At the PBEsol level, Cr4Cu2CN (No. 25) (uniaxially strained by -0.75% along [001]) shows a density of states within about 0.2 eV of the Fermi level of 0.721 states/eV per atom, a largest spin moment on one atom of 0.642 μB, an energy relative to the unstrained cell of 0.672 meV/atom and a uniaxial stress, positive in tension of -2.950 GPa. According to N12, BaHgIn (No. 12) has a density of states within about 0.2 eV of the Fermi level of 0.605 states/eV per atom. According to TASK, ordered SbP1.5As0.5Ga (No. 156) has a density of states within about 0.2 eV of the Fermi level of 0.309 states/eV per atom. According to BLYP, Zr4Pd5In (P4/mmm) has a density of states within about 0.2 eV of the Fermi level of 1.042 states/eV per atom. At the optPBE-vdW level, Lu2WMo (P4mm) shows a density of states within about 0.2 eV of the Fermi level of 0.802 states/eV per atom and a mean Fermi velocity of 3.466 10⁵ m/s. At the LDA level, MgIrSn2 (No. 63) (+3% axial strain along [001] at fixed cross-section) shows a density of states within about 0.2 eV of the Fermi level of 0.316 states/eV per atom. At the r2SCAN+rVV10 level, Cd2SeTe (P4/nmm) shows a density of states within about 0.2 eV of the Fermi level of 0.214 states/eV per atom. At the r2SCAN level, BaIrSn (No. 129) (cell parameters taken from BaIrGe) shows a density of states within about 0.2 eV of the Fermi level of 0.715 states/eV per atom. At the SCAN+rVV10 level, Co3Ni2 (No. 166) shows a density of states within about 0.2 eV of the Fermi level of 0.857 states/eV per atom, a spin polarisation near the Fermi level of -68.79 % and a largest spin moment on one atom of 1.909 μB. At the TPSS level, MgLaIrGe2 (No. 119) shows a density of states within about 0.2 eV of the Fermi level of 0.460 states/eV per atom. According to LDA, RuAuP (No. 216) has a density of states within about 0.2 eV of the Fermi level of 0.546 states/eV per atom and a mean Fermi velocity of 4.665 10⁵ m/s. At the r2SCAN-L level, Co2AuCu2In (No. 156) (at a pressure of 16 GPa) shows a density of states within about 0.2 eV of the Fermi level of 0.714 states/eV per atom, a spin polarisation near the Fermi level of -46.58 % and a largest spin moment on one atom of 1.098 μB. According to PBEsol+SOC, VCo2 (Immm) has a density of states within about 0.2 eV of the Fermi level of 1.431 states/eV per atom, a largest spin moment on one atom of 0.769 μB and a largest orbital moment on one atom, in size of 0.038 μB. According to BEEF-vdW, Fe6GaCd (P4/mmm) has a density of states within about 0.2 eV of the Fermi level of 0.644 states/eV per atom, a spin polarisation near the Fermi level of -66.51 % and a largest spin moment on one atom of 2.601 μB. At the LDA level, CaIrSn2 (No. 63) (shear strain of +3% between the [010] and [001] directions) shows a density of states within about 0.2 eV of the Fermi level of 0.394 states/eV per atom. According to LDA, Co3AgCu4 (No. 25) has a density of states within about 0.2 eV of the Fermi level of 0.830 states/eV per atom, a spin polarisation near the Fermi level of -56.93 % and a largest spin moment on one atom of 1.421 μB.